With r²SCAN, we obtain for BaCu$_{2}$SnS$_{4}$ (space group C2) an elastic constant (C11) of 68.0 GPa, an elastic constant (C12) of 41.7 GPa, an elastic constant (C13) of 22.1 GPa, an elastic constant (C22) of 94.6 GPa, an elastic constant (C23) of 21.4 GPa and an elastic constant (C33) of 45.5 GPa.
Calculations on spinel MnFe$_{2}$O$_{4}$ (space group Fd-3m) with r2SCAN+U yield a highest phonon frequency of 633 cm-1, a mean phonon frequency of 344 cm-1, a Debye temperature of the mean phonon frequency of 660 K, a widest phonon gap of 19 cm-1, a zero point energy of 64.0 meV/atom and an isochoric specific heat at 298 K of 0.593 J/(g K).
Calculations on Cs$_{2}$LiY(BH$_{4}$)$_{6}$ (space group Fm-3) with r²SCAN yield a highest phonon frequency of 2510 cm-1, a highest longitudinal phonon frequency at gamma of 2510 cm-1, a mean phonon frequency of 1043 cm-1, a Debye temperature of the mean phonon frequency of 2001 K, a widest phonon gap of 952 cm-1 and a zero point energy of 194.0 meV/atom.
With PBEsol + spin-orbit coupling, we obtain for TiOsP (space group P-62m) a phonon energy below which half of the resistivity at 77 K lies of 8.6 meV.